Q: What does DFT (r2SCAN) give for Ti7Al6 (R-3m)?
A: The density is 3.86 g/cm³, the energy above competing phases is 69 meV/atom, the cohesive energy is 4.53 eV/atom and the states at Fermi level is 0.59 per eV per atom.

Task: estimate the DFT (r2SCAN) result for 6H-RbMgH3.
Answer: density 2.62 g/cm³, energy above competing phases -13 meV/atom and cohesive energy 2.23 eV/atom

Task: estimate the DFT (r2SCAN) result for Ra3Cr2Se6 (R-3c, No. 167).
Answer: density 6.64 g/cm³, energy above competing phases 19 meV/atom and cohesive energy 4.00 eV/atom

Task: estimate the r2SCAN+U result for Mg30MnNbO32 (P4/mmm).
Answer: density 3.80 g/cm³ and energy above competing phases 56 meV/atom